| compound | symmetry | case | method | energy of cleavage [J/m2] |
|---|---|---|---|---|
| BN | P-6m2, No. 187 | atomically thin sheet, 1-layer slab | DFT-LDA | 0.18 |